1. Co3 O1 Se1 Sn2 (R3m, rhombohedral): PBEsol V/N 14.6 Å³/atom
2. Bi3 Sb1 Se1 Te5 (Pm, monoclinic), -0.8% uniaxial strain along [100]: GFN1-xTB (tight binding) V/N 29.3 Å³/atom
3. Al1 Cu1 Ge1 Se4 (I-4, tetragonal), -1% biaxial strain in the (100) plane: PET-MAD-S 1.6 (machine-learned potential) V/N 23.2 Å³/atom
4. ordered Mg0.375Zn0.625O (P3m1, trigonal): PBE V/N 12.3 Å³/atom
5. Mo1 S2 Se2 Sn1 (P3m1, trigonal), +0.8% biaxial strain in the (0001) plane: PBE+D3(BJ) V/N 20.9 Å³/atom
6. zinc-blende AlP (F-43m, cubic), +1.6% biaxial strain in the (111) plane: MACE-MPA-0 (machine-learned potential) V/N 21.1 Å³/atom
7. Co1 Ni2 Si6 (Immm, orthorhombic), +3% uniaxial strain along [100]: PBEsol V/N 12.9 Å³/atom
8. ordered Hf0.25Ti0.75O2 (I-42m, tetragonal): PBEsol V/N 10.0 Å³/atom
9. Ge1 Sc2 Se2 Te2 (I-4m2, tetragonal), +2.25% uniaxial strain along [100]: PBE V/N 27.1 Å³/atom
10. I1 La2 Mn2 (P-6m2, hexagonal): PBE V/N 26.1 Å³/atom
11. WMo3Se2Te6 (Cm): rev-vdW-DF2 V/N 24.3 Å³/atom
12. Al1 In2 P3 (I-4m2, tetragonal): optB88-vdW V/N 24.3 Å³/atom
13. W4S5Se3 (Pm): PET-OMAD-S+D3(BJ) (machine-learned potential) V/N 17.4 Å³/atom
14. Si2CGe (Pmn21), +1.5% biaxial strain in the (001) plane: PET-MAD-S 1.6 (machine-learned potential) V/N 15.0 Å³/atom
15. ordered W0.5Mo0.5GeSi (Cm, monoclinic): PBEsol V/N 14.1 Å³/atom
16. Ag4 Au3 In5 (Cm, monoclinic): r2SCAN V/N 20.4 Å³/atom
17. Al1 Ni3 Zn2 (P4/mmm, tetragonal), +2.4% uniaxial strain along [110]: PBE V/N 12.1 Å³/atom
18. Pb1 S1 Zr1 (P4/nmm, tetragonal), at 0.5 GPa: PBEsol V/N 21.3 Å³/atom
19. O10 Ta3 V1 (Cm, monoclinic): PBE V/N 16.4 Å³/atom
20. ordered SrZr0.5Ti0.5O3 (Pmm2, orthorhombic), at 6 GPa: rigid-ion Morse (force field) (remark: doubtful) V/N 12.9 Å³/atom
21. Ge2SbGaTe5 (P3m1), at 1 GPa: rev-vdW-DF2 V/N 27.6 Å³/atom
22. Sc2CrO5 (Cmc21): PBE+U V/N 12.6 Å³/atom
23. TaNbC2 (P-6m2): MACE-MPA-0 (machine-learned potential) V/N 11.7 Å³/atom
24. ordered Sn0.2Si0.8C (I-4, tetragonal), at 3 GPa: GFN1-xTB (tight binding) V/N 11.4 Å³/atom
25. ordered Sn0.75Ge0.25Se (P4/mmm, tetragonal): r2SCAN V/N 26.0 Å³/atom
26. Mn3 Ru1 Te8 (R-3, rhombohedral): PET-OMat-S (machine-learned potential) V/N 21.7 Å³/atom
27. Co3 Pd1 Pt2 (P4/mmm, tetragonal), +1.6% uniaxial strain along [110]: PBEsol V/N 12.9 Å³/atom
28. Co2 Cu1 (P-3m1, trigonal), +1.5% biaxial strain in the (0001) plane: MEAM (force field) V/N 11.6 Å³/atom
29. ordered HgTe0.5S0.5 (P-4m2, tetragonal): PBEsol (remark: doubtful) V/N 29.9 Å³/atom
30. O6 Pb1 Sr1 Ti2 (P4/mmm, tetragonal), P4/mmm order with 67% unlike pairs: PET-OMAD-S (machine-learned potential) V/N 11.9 Å³/atom
31. In2GaAlO6 (Cm), -2.4% biaxial strain in the (100) plane: r2SCAN V/N 11.4 Å³/atom
32. InGaAl2O6 (Cm): SevenNet-l3i5 (machine-learned potential) V/N 11.2 Å³/atom